Computed values

With r²SCAN, we obtain for C-doped monoclinic HfO2 (P21/c) with C on 3.12% of anion sites and charge-compensating vacancies on 3.12% of O sites (no external stress, supercell composition Hf32C2O60) (remark: not checked against measurements) an average ion-clamped dielectric constant ε_∞ of 4.73.
With r²SCAN, we obtain for monoclinic (P21/c) Hf0.5Zr0.5O2 with Se on 6.25% of the anion sites (relaxed lattice parameters and positions (zero stress), one Hf16Zr16O60Se4 SQS, no configurational averaging) (remark: not checked against measurements) an average ion-clamped dielectric constant ε_∞ of 5.39.
Calculations on polar orthorhombic (Pca21) HfO2 with Gd on 12.5% of the cation sites and F on 6.25% of the anion sites (stress-free, one quasi-random Hf28Gd4O60F4 cell) with r2SCAN+rVV10 (remark: not checked against measurements) yield an average ion-clamped dielectric constant ε_∞ of 4.55.
With r²SCAN, we obtain for tetragonal (P42/nmc) Hf0.5Zr0.5O2:Pr with Pr at a cation-site fraction of 12.5% and compensating V_O at an O-site fraction of 3.12% (relaxed lattice parameters and positions (zero stress), one Hf14Zr14Pr4O62 SQS, no configurational averaging) (remark: not checked against measurements; the tetragonal cell is distorted, and is tetragonal only on average; the atoms moved further after the cell was relaxed, which leaves some stress) an average ion-clamped dielectric constant ε_∞ of 4.82.
With LDA, we obtain for tetragonal (P42/nmc) HfO2 with Y on 12.5% of the cation sites and compensating vacancies on 3.12% of the O sites (clamped to the polar phase's (001) plane at -2% biaxial strain, in its own lowest orientation, one quasi-random Hf28Y4O62 cell) (remark: not checked against measurements; the tetragonal cell is distorted, and is tetragonal only on average) an average ion-clamped dielectric constant ε_∞ of 5.06.
With PBEsol, we obtain for tetragonal (P42/nmc) Hf0.5Zr0.5O2 with La on 6.25% of the cation sites and W on 3.12% of the cation sites (stress-free, one quasi-random Zr15Hf14La2WO64 cell) (remark: not checked against measurements; the tetragonal cell is distorted, and is tetragonal only on average) an average ion-clamped dielectric constant ε_∞ of 5.40.
Calculations on Hf0.75Zr0.25O2 with the monoclinic P21/c structure, Al acceptors on 6.25% of the cation sublattice, O-site vacancies (1.56%) providing charge compensation (relaxed lattice parameters and positions (zero stress), one Hf23Zr7Al2O63 SQS, no configurational averaging) with r2SCAN+rVV10 (remark: not checked against measurements) yield an average ion-clamped dielectric constant ε_∞ of 4.54.
With PBEsol, we obtain for Pca2₁ Hf0.5Zr0.5O2 with 6.25% Ag on cation sites, compensated by vacancies on 4.69% of O sites (relaxed lattice parameters and positions (zero stress), one Hf15Zr15Ag2O61 SQS, no configurational averaging) (remark: not checked against measurements) an average ion-clamped dielectric constant ε_∞ of 5.33.
With PBEsol, we obtain for polar orthorhombic (Pca21) ZrO2 with N on 3.12% of the anion sites and Cl on 3.12% of the anion sites (stress-free, Zr32O60N2Cl2 cell) (remark: not checked against measurements) an average ion-clamped dielectric constant ε_∞ of 5.70.
With PBEsol, we obtain for tetragonal P42/nmc HfO2 with Al and P substituting 3.12% and 3.12% of the cations, respectively (relaxed lattice parameters and positions (zero stress), one Hf30AlPO64 SQS, no configurational averaging) (remark: not checked against measurements; the tetragonal cell is distorted, and is tetragonal only on average) an average ion-clamped dielectric constant ε_∞ of 5.05.
With r²SCAN, we obtain for polar orthorhombic (Pca21) Hf0.5Zr0.5O2 with Sr on 6.25% of the cation sites and Ta on 12.5% of the cation sites (stress-free, one quasi-random Hf13Zr13Ta4Sr2O64 cell) (remark: not checked against measurements) an average ion-clamped dielectric constant ε_∞ of 4.89.
Calculations on tetragonal (P42/nmc) Hf0.5Zr0.5O2 with N on 3.12% of the anion sites and compensating vacancies on 1.56% of the O sites (clamped to the polar phase's (111) plane at +2% biaxial strain, in its own lowest orientation, one quasi-random Hf16Zr16O61N2 cell) with LDA (remark: not checked against measurements; the tetragonal cell is distorted, and is tetragonal only on average) yield an average ion-clamped dielectric constant ε_∞ of 5.43.